## Y$_{2}$NiAu$_{3}$Ga$_{4}$ (No. 115)
r²SCAN results
formation energy: -0.6 eV per atom

## Li$_{6}$Gd$_{2}$UN$_{6}$ (No. 162)
r²SCAN results
bulk modulus: 118 GPa

## Sc$_{2}$Rh$_{2}$In$_{3}$ (No. 12)
r²SCAN results
resistivity times mean free path along worst axis: 24.1 ×10⁻¹⁶ Ω m²

## TiMoNi$_{6}$ (No. 25)
r²SCAN results
resistivity times mean free path along worst axis: 22.8 ×10⁻¹⁶ Ω m²

## Sc$_{2}$ZrFe (No. 63)
r²SCAN results
formation energy: 0.0 eV per atom

## Co$_{2}$Pt$_{3}$ (No. 139)
r²SCAN results
elastic constant (C11): 467 GPa
elastic constant (C12): 99.9 GPa
elastic constant (C13): 172 GPa
elastic constant (C33): 324 GPa
elastic constant (C44): 108 GPa
elastic constant (C66): 50.0 GPa

## PbMn$_{7}$O$_{12}$ (No. 204)
r2SCAN+U results
net magnetic moment: 1.4 μB per atom

## K$_{3}$Co$_{2}$F$_{7}$ (No. 5)
HSE06 results
calculated least direct gap: 5.10 eV

## Zr$_{2}$CoZn$_{3}$ (No. 166)
r²SCAN results
mean Bader charge (Zr): 1.21 e
mean Bader charge (Co): -0.73 e
mean Bader charge (Zn): -0.56 e

## Mg$_{6}$Pb$_{2}$Ge (No. 71)
r2SCAN shifted to the HSE06 gap results
refractive index at long wavelengths: 4.08
electronic permittivity: 16.7
refractive index at 589 nm: 5.16
birefringence at long wavelengths: 0.021
birefringence at 589 nm: 0.147
onset of direct absorption at 1 per μm: 1.17 eV

## NH$_{4}$HF$_{2}$ (No. 53)
r2SCAN+rVV10 results
calculated least direct gap: 7.72 eV

## YMnNi4 (Cmmm)
r²SCAN results
formation energy: -0.3 eV per atom